Simulation summary

## monoclinic Ti₃B₄ in C2/m, point defect Na_{Ti} (7-fold site), on 1 of 15 sublattice sites
r2SCAN results
unit cell dimension a: 4.466 angstrom
unit cell dimension b: 13.80 angstrom
unit-cell parameter c: 3.042 angstrom
⟨d⟩ from the doped site to its 7 NNs: 2.456 angstrom
change in average atomic volume: 1.286 %

## InGa6Sb7 in P1, Cd substituting for Ga (site 1 of 3), 1 in 12
PBEsol results
unit cell dimension a: 6.177 angstrom
unit cell dimension b: 7.564 angstrom
unit-cell parameter c: 9.802 angstrom
⟨d⟩ from the doped site to its 4 NNs: 2.749 angstrom
change in average atomic volume: 0.454 %

## monoclinic PtSn₃S₈ in P2/m, two-dimensional crystal, 1-layer
r2SCAN+D3(BJ) results
E_vac − E_VBM: 6.7 eV

## SnSTe in I41md, Se substituting for Te, 1 in 8
PBEsol+D3(BJ) results
density of states within about 0.4 eV of the Fermi energy: 0.344 states/eV per atom

## monoclinic In₂PdPt₂Zr₃Mg in Cm, neutral point defect Zrᵢ, 27-atom supercell
PBEsol results
density of states within about 0.4 eV of the Fermi energy: 0.580 states/eV per atom

## orthorhombic CrZnSnSe₄ in Imma, point defect Pb_{Sn}, on 1 of 4 sublattice sites
r2SCAN+rVV10 results
density of states within about 0.4 eV of the Fermi energy: 0.279 states/eV per atom
near-EF spin polarization: 42.24 %
net spin magnetic moment per cell: 12.05 μB
maximum local spin moment: 3.163 μB

## RuNi4Al5 in C2/m, (100) surface, 11.8 Å film
r2SCAN+rVV10 results
E_vac − EF: 4.4 eV

## B1 indium arsenide, (110) face, 16.0 Å thick
HSE06 results
remark: doubtful: it includes the strain energy of another functional's geometry
specific surface energy: 0.6 J m⁻²
observed: InAs (F-43m): surface energy 0.43 J/m² (single crystal, (110) face, indentation)

## tetragonal Pd₃RuSc₄ in P4/mmm, point defect Ir_{Ru}, on 1 of 4 sublattice sites
HSE06 results
density of states within about 0.4 eV of the Fermi energy: 0.404 states/eV per atom

## rhombohedral ordered ZnS₀.₆Te₀.₄ in R3m, point defect P_{S} (site 3 of 3), on 1 of 12 sublattice sites
r2SCAN+D3(BJ) results
remark: doubtful
net spin magnetic moment per cell: 0.003 μB
maximum local spin moment: 0.000 μB

## keatite (silica) in P4₃2₁2, neutral point defect V_{Si} (site 2 of 2), 36-atom simulation cell, Si-rich chemical potentials
r2SCAN results
formation enthalpy: 16.6 eV

## tetragonal Na₂K₂SeTe in P4mm
PET-OMat-S (machine-learned potential) results
bulk elastic modulus: 18 GPa

## hexagonal GaHf₆Sb₂ in P-62m
r2SCAN+D3(BJ)-ATM results
density of states within about 0.2 eV of the Fermi energy: 0.304 states/eV per atom

## orthorhombic Ag₂Ba in Cmmm, point defect In_{Ag}, on 1 of 16 sublattice sites
HSE06 results
density of states within about 0.4 eV of the Fermi energy: 0.433 states/eV per atom

## orthorhombic RbPS₃ in Immm, (110) face, 16.1 Å thick
r2SCAN results
calculated lowest direct band-gap energy E_dir: 2.208 eV

## tetragonal ordered SnAs₀.₈P₀.₂ in I4/mmm, (001) face, 14.2 Å thick
r2SCAN+SOC results
calculated bandgap: 0.0 eV

## tetragonal BiCu₃Ba₂O₆ in P4/mmm, (101) face, 7.3 Å thick
r2SCAN+rVV10 results
E_vac − EF: 3.2 eV

## trigonal Ga₃In₅Te₄Se₄ in P3m1, point defect P_{Se} (site 2 of 4), on 1 of 12 sublattice sites
HSE06+D3(BJ) results
net spin magnetic moment per cell: 1 μB
maximum local spin moment: 0.294 μB

## tetragonal AlTa₂O₆ in P4₂/mnm, (100) face, 7.0 Å thick
r2SCAN+rVV10 results
specific surface energy: 1.5 J m⁻²

## tetragonal NiSiGe in P4/mmm
r2SCAN results
volume: 14 A^3/atom

## La4Ni5PtMn2Si8 in I-42m
HSE06 results
ΔHf: -0.8 eV per atom

## cubic ordered ZnS₀.₂₅Se₀.₇₅ in P-43m, neutral point defect Znᵢ, 32-atom supercell
r2SCAN results
max. displacement of host atoms: 0.120 angstrom

## Cd2STe in I-42d
LDA results
remark: doubtful: it includes the strain energy of another functional's geometry
ΔHf: -0.5 eV per atom

## orthorhombic In₃Ir₅ in Cmmm, neutral point defect V_{Ir} (site 2 of 3), 32-atom simulation cell, In-rich chemical potentials
PBEsol results
formation enthalpy: 0.6 eV